First-principles data

Zn2Si2PAs3 (space group C2) by r2SCAN meta-GGA -> minimum first-shell coordination distance d_min of P 2.272 Å, longest P bond length in the first coordination shell 2.368 Å